At the r2SCAN+rVV10 level, triclinic Pb(AsF6)F in P-1 shows an elastic tensor component C44 of 22.7 GPa, an elastic tensor component C55 of 17.9 GPa, an elastic tensor component C66 of 14.8 GPa, an elastic tensor component C14 of 0.0 GPa, an elastic tensor component C15 of 0.2 GPa and an elastic tensor component C16 of -4.9 GPa.
According to r2SCAN+rVV10, tetragonal UCdBi2 in P4/mmm has an EFG tensor eigenvalue V_zz for Cd of 3.95 ×10²¹ V/m², a η_Q(Cd) of 0.22, an EFG tensor eigenvalue V_zz for Bi of 91.3 ×10²¹ V/m², a η_Q(Bi) of 0.34, a Bi quadrupolar coupling constant C_Q (absolute value) of 932 MHz and a frequency of the uppermost Bi NQR line of 154 MHz.
At the r2SCAN level, cubic VZn7 in Fm-3m shows an atomic volume of 14.2 Å³/atom.
At the r2SCAN+U+rVV10 level, monoclinic CeMnCl6 in C2/m shows a shortest Mn–Cl distance of 2.52 Å and a shortest Ce–Cl distance of 2.61 Å.
According to HSE06, trigonal LiBaIrF6 in P312 has a computed E_g of 4.70 eV.
According to r2SCAN, hexagonal Ti2Pt2GaAl in P-6m2 has a mean atoms-in-molecules (AIM) charge on Ti of 1.36 e, a mean atoms-in-molecules (AIM) charge on Pt of -2.36 e, a mean atoms-in-molecules (AIM) charge on Ga of 0.26 e and a mean atoms-in-molecules (AIM) charge on Al of 1.74 e.
According to r2SCAN, orthorhombic VMnGe in Pnma has a mean atoms-in-molecules (AIM) charge on V of 0.95 e, a mean atoms-in-molecules (AIM) charge on Mn of 0.28 e and a mean atoms-in-molecules (AIM) charge on Ge of -1.23 e.
According to r2SCAN+rVV10, Sb-121 Moessbauer spectrometry of monoclinic Sr6Sb2PS in P2_1/c has a Sb isomer shift δ (vs. InSb) of 1.21 mm/s, a quadrupole coupling eQV_zz at the Sb site of 2.88 mm/s, an EFG tensor eigenvalue V_zz for Sb of -6.56 ×10²¹ V/m² and a η_Q(Sb) of 0.55.